Calculated properties

We ran DFT (r2SCAN) on HfPd3 (Pm-3m) and found that its elastic shear modulus is 91.0 GPa, its E is 236 GPa, its Poisson's ratio is 0.30, its theoretical density is 13.1 g/cm³, its bulk modulus is 197 GPa and its A_U is 0.20.